Computed values

Compound & Symmetry & Case & Method & Remark & net magnetic moment μ [Bohr magnetons per atom] \\
\hline
Mo6MnFeAl4C4 & Cm & - & BEEF-vdW & - & 0.17 \\
RbMnVCl6 (rubidium manganese vanadium chloride) & P312 & (11-20) facet, 12.6 Å thin film & DFT-PBEsol & - & 0.78 \\
ClSV & C2/m & 2D slab, 1L & PBEsol+SOC & - & 0.66 \\
intermetallic Fe5Sn (10-10) surface & P-3m1 & 3.5 Å thin film & HISS & - & 2.68 \\
Rh2O3(II)-type Fe2O3 & Pbcn & (100) surface, 10.3 Å film & DFT-PBEsol & - & 0.67 \\
intermetallic CoCu2Al & - & film, in (11-20) orientation,, roughly 8 angstroms thick & DFT (LDA) & - & 0.23 \\
intermetallic Hf2CoNi6 (001) surface & C2/m & 5.9 Å thin film & r2SCAN+rVV10 & - & 0.24 \\
intermetallic CaCo2Sn2 (101) surface & I4/mmm & 3.9 Å thin film & DFT-PBEsol & - & 0.18 \\
intermetallic Fe2CoNi3 (11-20) surface & P-3m1 & 6.2 Å thin film & DFT-HSE06 & doubtful: the cells may be in different spin or electronic states, so their differences needn't come from the stated change & 1.77 \\
Hf3Se6Te2V & Pm & 2D slab, 2 monolayers & r2SCAN+D3(BJ) & - & 0.11 \\
RbCrVCl6 (rubidium chromium vanadium chloride) & P312 & (11-20) facet, 9.3 Å thin film & DFT-r2SCAN & - & 0.67 \\
intermetallic FeCoNi3 & I4mm & - & HISS & - & 1.48 \\
TaTi2O6 (tantalum titanium oxide) & P42/mnm & (001) facet, 4.5 Å thin film & DFT-HSE06 & - & 0.11 \\
VIn3O6 (vanadium indium oxide) & R3 & - & DFT-HSE06 & - & 0.20 \\
MnSn4Te5 (manganese tin telluride) & I4 & - & HSE12s & not the ground state & 0.50 \\
intermetallic MnPt4Co4 & I4/mmm & - & DFT-r2SCAN & - & 1.41 \\
cubic GaS8V4 (001) surface & - & 4.8 Å thin film & DFT-PBEsol & - & 0.23 \\
intermetallic Fe2Co3Al & P2/m & - & OFR2 & - & 1.64 \\
Yb2GdIn3 & P-3m1 & - & AM05+U & 4f moments left out & 1.22 \\
praseodymium chromate(V) & I41/amd & - & v2-sregTM & - & 0.50 \\
intermetallic MnPt2Zn8 (010) surface & Immm & 10.5 Å thin film & r2SCAN+rVV10 & not the ground state & 0.35 \\
intermetallic V2WFe (110) surface & Fm-3m & 6.2 Å thin film & DFT-r2SCAN & doubtful & 0.10 \\
VRuTe3 (vanadium ruthenium telluride) & R-3 & - & AM05 & - & 0.29 \\
intermetallic Ti4MnBi2 (101) surface & I4/mcm & 8.9 Å thin film & DFT-PBEsol & - & 0.00 \\